Computed values

## Sr4N2ClI (space group R-3m)
r2SCAN results
mass density: 4.474 g/cm³
mean NN distance: 2.806 Å
cell length a: 3.959 Å
unit-cell parameter c: 44.36 Å
mean bond length between the Sr site and its 3 nearest neighbours: 2.644 Å